Computed values

- Ba4BiSe2 (I41/amd), barium-site lanthanum, substitution level 1/16: r2SCAN+D3(BJ)-ATM density of states within about 0.4 eV of the Fermi level 0.676 states/eV per atom
- ScCu4Al (F-43m), neutral scandium on the copper site, 24-site supercell: LDA density of states within about 0.4 eV of the Fermi level 0.423 states/eV per atom
- Mg3Y3IrCuZn (P3): r2SCAN+SOC density of states within about 0.4 eV of the Fermi level 0.733 states/eV per atom
- 1T-NbS2 (P-3m1): r2SCAN density of states within about 0.4 eV of the Fermi level 0.519 states/eV per atom
- Hf3Zr3PdSb2 (P31m): r2SCAN+SOC density of states within about 0.4 eV of the Fermi level 0.616 states/eV per atom
- TiCuAl (I4mm), copper-site silver, substitution level 1/9: r2SCAN density of states within about 0.4 eV of the Fermi level 0.646 states/eV per atom
- CoAu2CuSn4 (P3m1), neutral copper on the gold site (next to 1 Au, 1 Cu and 6 Sn), 32-site supercell: r2SCAN density of states within about 0.4 eV of the Fermi level 0.452 states/eV per atom
- Ta3Nb3W4Mo4 (Cmmm): r2SCAN+SOC density of states within about 0.4 eV of the Fermi level 0.614 states/eV per atom
- Cu9ZnGa2 (P4/mmm), neutral Cu vacancy (site 4 of 4), 48-atom cell: PBEsol density of states within about 0.4 eV of the Fermi level 0.294 states/eV per atom
- FeAl2Cd4 (C2/m): mBEEF density of states within about 0.4 eV of the Fermi level 0.369 states/eV per atom, spin polarisation near the Fermi level -25.29 %, largest spin moment on one atom 2.102 μB
- CaY2Au2CuIn3 (Cm): LDA density of states within about 0.4 eV of the Fermi level 0.481 states/eV per atom
- Mg2Rh (Cmcm): PBEsol density of states within about 0.4 eV of the Fermi level 0.297 states/eV per atom
- MgRh2Si (Cmcm), neutral rhodium vacancy, 24-site supercell: HSE06 density of states within about 0.4 eV of the Fermi level 0.354 states/eV per atom
- RuCo3Si8 (Fmmm), cobalt-site nickel (site 2 of 2), substitution level 1/6: LDA density of states within about 0.4 eV of the Fermi level 0.397 states/eV per atom
- Pt5In (P-62m): PBEsol density of states within about 0.4 eV of the Fermi level 1.002 states/eV per atom
- Hf2Zr2N3 (R3m), neutral Hf vacancy (3-fold site), 28-atom cell: PBEsol density of states within about 0.4 eV of the Fermi level 0.419 states/eV per atom
- Ca4Pd3Sb8 (P-4m2), palladium-site gold (site 2 of 3), substitution level 1/6: LDA density of states within about 0.4 eV of the Fermi level 0.609 states/eV per atom
- SrGa2Al6 (P4/mmm), aluminum-site silicon (site 2 of 3), substitution level 1/24: PBEsol density of states within about 0.4 eV of the Fermi level 0.435 states/eV per atom
- V3Cr2Al (P4/mmm): PBEsol density of states within about 0.4 eV of the Fermi level 0.883 states/eV per atom
- YPt2Al3 (P-3m1), aluminum-site tin, substitution level 1/27: r2SCAN+SOC density of states within about 0.4 eV of the Fermi level 0.350 states/eV per atom
- Ta4GaTe2Se2S4 (Imm2): LDA density of states within about 0.4 eV of the Fermi level 0.351 states/eV per atom
- ordered Hf0.5Zr1.5N (Amm2), nitrogen-site oxygen (next to 1 Hf and 5 Zr), substitution level 1/8: r2SCAN density of states within about 0.4 eV of the Fermi level 0.432 states/eV per atom
- Ca2AgGa3Al4 (C222), Hg substituting for Ga (4-fold site), 1 in 9: r2SCAN+SOC density of states within about 0.4 eV of the Fermi level 0.272 states/eV per atom
- LaCoIn5 (P4/mmm), lanthanum-site yttrium, substitution level 1/4: r2SCAN+rVV10 density of states within about 0.4 eV of the Fermi level 0.419 states/eV per atom